Calculated properties

ordered Sn0.25Si0.75O2 (space group Fmm2) by DFT-PBE (remark: doubtful) → direction-averaged hole mass m_h (harmonic mean) 2.020 m_0
GeO4Zr (space group R-3m), shear strain of +2.4% between the [1-100] and [0001] directions by DFT (r2SCAN) (remark: doubtful) → direction-averaged hole mass m_h (harmonic mean) 2.524 m_0